DFT results

[DFT-r2SCAN] YGa₂ (space group P6/mmm), Va_Y (q = 0), 24-atom cell, Y-rich (remark: doubtful: it includes the strain energy of another functional's geometry): defect formation energy = 4.07 eV
[AM05] germanium, (110) surface, 6.1 Å film, hydrogen-capped: ionisation energy = 4.50 eV